DFT results

Calculations on a zinc substitutional on gallium (site 1 of 2) in FeGa2MnRu4 (P4/mmm, no. 123) (1 in every 8 substituted) with GGA-PBEsol (remark: doubtful: the average over energy may be far from the value at the Fermi level itself, and can even change the other way) yield a spin polarisation near the Fermi level of 41.45 %. Calculations on As substituting for Nb in Cu3Nb2O8 (P-1) (1 in 4) with GGA-PBEsol (remark: not the ground state) yield a spin polarisation near the Fermi level of -5.91 % and a largest spin moment on one atom of 0.577 μB.